Calculated properties

HISS gives a-In-Ga-Zn-O (In:Ga:Zn = 2:1:3) containing an H_i defect (162-atom sample no. 3) (remark: a learned potential made the glass; not checked against measurements) a (+1/-1) transition level below the conduction band minimum (most stable site for each charge state, hydride only for charge -1) of -0.60 eV and an E_CBM − ε(+1/-1), each charge state in its own ground-state site of -0.46 eV.
r2SCAN gives an O atom (bonded to 2 In and 2 Ga at 1.94 to 2.31 Å) in InGaZnO4 (amorphous, quench rate = 3 K/ps) (defect-free, quenched sample 1) (remark: such values missed their lab check; a learned potential made the glass) a nuclear quadrupole coupling constant C_Q of ¹⁷O of 4.21 MHz and an electric field gradient asymmetry parameter of 0.07.